First-principles data

HSE06 hybrid DFT gives Al4As3In3P4 in R3m, #160 (pressurized to 3 GPa) a calculated bandgap of 1.26 eV.
GW (G0W0 from r2SCAN) predicts that Al3O7V in R3m, #160 has a calculated bandgap of 6.28 eV.